Relaxed structures from a DFT study of cleavage through a sheet of As on Cu sites in the (100) plane of Cu (Fm-3m); 3.92 As per nm² or 1 per 4 primitive cells of the plane, neutral cell, cut between atomic planes 1.79 Å apart

They can include metastable forms, forms that only their symmetry keeps from distorting, and reference structures, such as a clean host or a free molecule. Many lattices were held, and may come from another functional. Learned potentials proposed many of the starting structures, and made any amorphous part.

A slab (1 As and 31 Cu atoms), relaxed in r2SCAN with the first 8 atoms held:
32
Lattice="5.0534 0 0 0 5.0534 0 0 0 25" pbc="T T F"
Cu 0 0 11.61
Cu 2.526 0 11.61
Cu 0 2.527 11.61
Cu 2.526 2.527 11.61
Cu 1.263 1.263 13.397
Cu 3.79 1.263 13.397
Cu 1.263 3.79 13.397
Cu 3.79 3.79 13.397
Cu 1.265 1.265 6.301
Cu 3.788 1.265 6.301
Cu 1.265 3.788 6.301
Cu 3.788 3.788 6.301
Cu 0 0 8.034
Cu 2.526 0 8.028
Cu 0 2.527 8.028
Cu 2.526 2.527 8.029
Cu 1.265 1.265 9.823
Cu 3.788 1.265 9.823
Cu 1.265 3.788 9.823
Cu 3.788 3.788 9.823
Cu 0 0 15.17
Cu 2.526 0 15.179
Cu 0 2.527 15.179
Cu 2.526 2.527 15.216
Cu 1.251 1.251 16.984
Cu 3.802 1.251 16.984
Cu 1.251 3.802 16.984
Cu 3.802 3.802 16.984
Cu 2.526 2.527 18.682
Cu 2.526 0 18.767
Cu 0 2.527 18.767
As 0 0 18.987

A periodic cell of the crystal with a sheet of the guest (Cu31As), relaxed in r2SCAN with its height free:
{"group": "P4/mmm", "cell": {"a": 5.053, "c": 14.486}, "sites": [["As", "1b", 0, 0, 0.5], ["Cu", "1a", 0, 0, 0], ["Cu", "1c", 0.5, 0.5, 0], ["Cu", "1d", 0.5, 0.5, 0.5], ["Cu", "2e", 0, 0.5, 0.5], ["Cu", "2f", 0, 0.5, 0], ["Cu", "2g", 0, 0, 0.2461], ["Cu", "2h", 0.5, 0.5, 0.2475], ["Cu", "4i", 0, 0.5, 0.2474], ["Cu", "8r", 0.2504, 0.2504, 0.1234], ["Cu", "8r", 0.2524, 0.2524, 0.3715]]}
